r²SCAN+rVV10 gives nitrogen in an interstitial position (N<sub>i</sub>) in Bi<sub>8</sub>Pd<sub>4</sub>Ca<sub>3</sub> (Pbam) a binding energy of one added N atom of -1.08 eV, a volume that one added N atom takes up of 7.7 Å³ and a change of the cell's net moment with one N atom added of 0.00 μB.
r²SCAN predicts that Ta<sub>2</sub>Zn<sub>2</sub>O<sub>7</sub> (C2/m) has an electronic permittivity by r2SCAN of 3.82.
r²SCAN gives Zn<sub>4</sub>HgSe<sub>4</sub>S (Imm2) a bulk modulus of 64 GPa.
r²SCAN+rVV10 gives ZnRhLa (Pnma) a net magnetic moment of 0.0 μB per atom.